* nitrogen vacancy (V_N) in the vicinity of the SiO₂/GaN(11̄00) interface, 3.3 Å into the GaN from interface 1, at a site bonded to 4 Ga: HSE06 (remark: one site in one model; a metastable level; this method missed its lab check) vertical charge transition level above the GaN VBM (charge +2 → +1) 1.57 eV, Franck-Condon shift in the final state of the +2 → +1 charge transition 1.03 eV, vertical charge transition level above the GaN VBM (charge +1 → +2) -0.22 eV, Franck-Condon shift in the final state of the +1 → +2 charge transition 0.76 eV, ΔQ between the relaxed geometries of charge states +2 and +1 3.8 amu^½ Å